Br₂I₂Nb (No. 71) by r²SCAN+rVV10 => magnetic moment per atom 0.00 μB/atom
Cu₄KMgO₁₃V₃ (No. 11) by r²SCAN+U => modulus of rigidity 41 GPa, Young's modulus 107 GPa